Calculated properties

Q: What does ωB97X-D3(BJ) give for gaseous Si(nBu)F3 (name: butyltrifluorosilane)?
A: The zero-point energy E$_{ZP}$ is 3.622 eV.

Q: What does r2SCAN+rVV10//rev-vdW-DF2 give for atomic H coadsorbed with 11.9 preadsorbed F atoms per nm² on Rh(111) (simulation cell of 1.01 nm² in the surface plane) (remark: the same calculation in rev-vdW-DF2 missed its lab check on clean surfaces; the slab's lower magnetic state isn't used)?
A: The formation energy w.r.t. H$_2$ gas is 0.06 eV and the adsorption energy difference from the bare surface (positive if weaker) is 0.70 eV.

Task: estimate the r2SCAN+rVV10 result for NH adsorbed on bare TiN(100) (coverage 0.86 per nm², intact) (remark: this method missed its lab check; the program warned about an electronic state; a bond of the surface opens).
Answer: adsorption energy E$_{ads}$ (negative = exothermic) -3.97 eV

Task: estimate the RPBE on r2SCAN+rVV10 geometries result for an isolated Ru atom on suspended defect-free single-layer 2H-WSe$_2$, strained 2% biaxially in tension (remark: not checked against measurements).
Answer: ΔE‡ for passage through the sheet from the most stable site 1.03 eV

Task: estimate the r2SCAN meta-GGA result for a strontium atom occupying a hafnium lattice site in ferroelectric orthorhombic HfO$_2$ (lowest-energy structure taken separately for each charge) (remark: not checked against measurements).
Answer: relaxation volume ΔV$_{rel}$ of the 0 charge state 14.6 Å³, slope of the defect formation energy versus biaxial strain in the (001) plane (tensile positive) for charge state 0 -202 meV/% and dE_f/dε (uniaxial stress ∥ [100], tensile ε > 0, q = 0) -82 meV/%

Task: estimate the r2SCAN+rVV10 result for the etch step (*N)2(*NH)Si(NH2) + HF(g) → (*N)(*NH)SiF(NH2) + *NH (HF breaking the Si-N back bond (to *N)) on β-Si$_3$N$_4$(0001) with a NH$_2$ coverage of 6.0 nm⁻² and a NH coverage of 6.0 nm⁻² (lateral cell area of 1.50 nm²).
Answer: zero-point energy contribution to the activation energy from the adsorbed state -0.01 eV, ZPE correction to E$_{TS}$ (referenced to separated reactants) 0.07 eV and zero-point correction to the adsorption energy before reaction 0.08 eV

Task: estimate the PBE0-D3(BJ)//ωB97X-D3(BJ) result for the electron-induced loss of a singly charged hydrogen cation from gas-phase AlH$_2$(PH$_3$) leaving neutral AlH(PH$_3$) and 2 free electrons (remark: not checked against measurements).
Answer: thermodynamic threshold (T = 0 K) 16.06 eV

Task: estimate the HSE06 hybrid DFT result for oxygen interstitial (O_i) in amorphous Ga-Zn oxide with Ga:Zn = 2:1 (at a site where it rests at charge 0 as a peroxide ion, with O bonded to Ga at 1.89 Å, Zn at 2.10 Å, and O bonded to Ga at 1.95 Å, Zn at 2.16 Å, Zn at 2.22 Å) (remark: a learned potential made the glass; not checked against measurements, and a related check on crystals missed; a single hole may be bound too weakly; one site in one model; includes a lasting rearrangement of the glass).
Answer: E$_{CBM}$ - E(-1/0) 1.22 eV, E$_{CBM}$ - E(-2/-1) 2.20 eV, E(-1/0) - E$_{VBM}$ 2.08 eV and E(-2/-1) - E$_{VBM}$ 1.11 eV